First-principles data

Ge3Si (P-3m1), +1% biaxial strain in the (11-20) plane by GFN1-xTB (tight binding) (remark: without LO-TO splitting) -> highest zone-center phonon 317 cm-1
Si2N2O (Imm2) by PBEsol (remark: without LO-TO splitting) -> highest zone-center phonon 1064 cm-1
ordered Mg0.5Cd0.5Se0.25Te0.75 (Pmmm) by PET-OMat-S (machine-learned potential) (remark: without LO-TO splitting) -> highest zone-center phonon 202 cm-1
AgAlCo (P3m1) by SevenNet-0 (machine-learned potential) (remark: without LO-TO splitting) -> highest zone-center phonon 400 cm-1
K3Sb (P63/mmc), +2% biaxial strain in the (0001) plane by SevenNet-l3i5 (machine-learned potential) (remark: without LO-TO splitting) -> highest zone-center phonon 116 cm-1
Al3Cu (P4/mmm) by MACE-MPA-0 (machine-learned potential) (remark: without LO-TO splitting) -> highest zone-center phonon 269 cm-1
RbTe2Y (P6_3/mmc) by PBE (remark: without LO-TO splitting) -> highest zone-center phonon 185 cm-1
GaMgO4Sc (R3m) by SevenNet-l3i5+D3(BJ) (machine-learned potential) (remark: without LO-TO splitting) -> highest zone-center phonon 647 cm-1
HfMoN2 (P4/mmm) by r2SCAN (remark: without LO-TO splitting) -> highest zone-center phonon 486 cm-1
GaMo6P (Pm-3) by PET-OMAD-S (machine-learned potential) (remark: without LO-TO splitting) -> highest zone-center phonon 298 cm-1
CoMg5O6 (P3m1) by rigid-ion Morse (force field) (remark: without LO-TO splitting) -> highest zone-center phonon 684 cm-1
half-Heusler LuNiSb, +3.6% (111) biaxial strain by PBEsol (remark: without LO-TO splitting) -> highest zone-center phonon 203 cm-1